Calculated properties

With r²SCAN, we obtain for Pt2AuGe4 (C2/m) (remark: elastically unstable) an elastic constant (C44) of -3.5 GPa, an elastic constant (C55) of 26.3 GPa, an elastic constant (C66) of 27.1 GPa, an elastic constant (C15) of 29.2 GPa, an elastic constant (C25) of 11.7 GPa and an elastic constant (C35) of -4.5 GPa. Calculations on tetragonal Co₄CuAl₅ (P4/mmm) with r²SCAN yield an elastic constant (C11) of 284 GPa, an elastic constant (C12) of 111 GPa, an elastic constant (C13) of 121 GPa, an elastic constant (C33) of 247 GPa, an elastic constant (C44) of 148 GPa and an elastic constant (C66) of 144 GPa. With r²SCAN+rVV10, we obtain for La2MnSnSe5 (Cmc21) an elastic constant (C11) of 96.5 GPa, an elastic constant (C12) of 38.7 GPa, an elastic constant (C13) of 49.7 GPa, an elastic constant (C22) of 95.9 GPa, an elastic constant (C23) of 34.9 GPa and an elastic constant (C33) of 84.2 GPa. With r²SCAN+rVV10, we obtain for NiS6F2 (C2/m) an elastic constant (C11) of 74.0 GPa, an elastic constant (C12) of 17.7 GPa, an elastic constant (C13) of 27.0 GPa, an elastic constant (C22) of 45.5 GPa, an elastic constant (C23) of 13.3 GPa and an elastic constant (C33) of 31.7 GPa. With r²SCAN+U, we obtain for monoclinic Pr₂CoTiO₆ (P2₁/c) an elastic constant (C11) of 280 GPa, an elastic constant (C12) of 131 GPa, an elastic constant (C13) of 130 GPa, an elastic constant (C22) of 226 GPa, an elastic constant (C23) of 125 GPa and an elastic constant (C33) of 270 GPa. With r²SCAN+rVV10, we obtain for tetragonal Ba₅Sb₃F (I4/mcm) an elastic constant (C11) of 55.7 GPa, an elastic constant (C12) of 15.1 GPa, an elastic constant (C13) of 20.4 GPa, an elastic constant (C33) of 44.8 GPa, an elastic constant (C44) of 20.2 GPa and an elastic constant (C66) of 24.4 GPa. With r²SCAN, we obtain for orthorhombic Y₂RhSe (Cmcm) an elastic constant (C11) of 126 GPa, an elastic constant (C12) of 47.0 GPa, an elastic constant (C13) of 80.8 GPa, an elastic constant (C22) of 149 GPa, an elastic constant (C23) of 61.7 GPa and an elastic constant (C33) of 119 GPa. Calculations on α-cadmium uranate with r²SCAN yield an elastic constant (C11) of 252 GPa, an elastic constant (C12) of 140 GPa, an elastic constant (C13) of 137 GPa, an elastic constant (C33) of 206 GPa, an elastic constant (C44) of 60.6 GPa and an elastic constant (C14) of 27.6 GPa. Calculations on Ba3Bi2O (Pbam) with r²SCAN+rVV10 yield an elastic constant (C44) of 21.2 GPa, an elastic constant (C55) of 24.8 GPa and an elastic constant (C66) of 18.4 GPa. With r²SCAN, we obtain for monoclinic SiPN₃ (Cc) an elastic constant (C46) of -1.3 GPa. With r²SCAN, we obtain for monoclinic SrTiV₂O₈ (C2/m) an elastic constant (C11) of 80.6 GPa, an elastic constant (C12) of 47.2 GPa, an elastic constant (C13) of 29.8 GPa, an elastic constant (C22) of 183 GPa, an elastic constant (C23) of 57.1 GPa and an elastic constant (C33) of 115 GPa. With r²SCAN+rVV10, we obtain for monoclinic C₆H₁₂Br₂N₄NiO₂ (P2₁/c) an elastic constant (C46) of -0.2 GPa.